DFT results

compound & space group & system & functional & remark & substitution energy [eV] \\
\hline
InAl3B2As6 & No. 1 & Ge-on-B substitution (site 1 of 2), 1 of 4 replaced & PBEsol & - & -1.24 \\
zircon lutetium orthovanadate & - & Cd-on-Lu substitution, 1 of 8 replaced & PBEsol & - & 8.97 \\
TaIr2 & Pnma & Nb substituting for Ta, 1 in 8 & PBEsol & - & 0.22 \\
stannite Cu2ZnGeS4 & I-42m & Sc substituting for Cu, 1 in 8 & r²SCAN & - & -0.96 \\
Ti4Co & No. 87 & Ir-on-Co substitution, 1 of 5 replaced & PBEsol & - & -1.33 \\
Ba4Au3Zn & Pmm2 & In substituting for Zn, 1 in 4 & PBEsol & - & -0.36 \\
RhCo3Sb12 & No. 148 & Pb-on-Sb substitution (next to 1 Co, 1 Rh and 2 Sb), 1 of 24 replaced & HSE06 & doubtful & 1.20 \\
Ta2WGe6 & C222 & Bi substituting for Ge (next to 5 Ge, 2 Ta and 3 W), 1 in 24 & r2SCAN+rVV10 & - & 2.50 \\
WCoPt2 & I4/mmm & Zr substituting for W, 1 in 9 & r2SCAN+rVV10 & - & -2.89 \\
CV2 & No. 164 & Ir-on-vanadium substitution, 1 of 18 replaced & r2SCAN+SOC & - & 0.94 \\
Nb2CSi & P63/mmc & Hf substituting for Nb, 1 in 16 & AM05 & doubtful: it includes the strain energy of another functional's geometry & -0.45 \\
Na2CdSTe & No. 156 & Zn-on-Cd substitution, 1 of 9 replaced & PET-OMAD-S (machine-learned potential) & - & 0.00 \\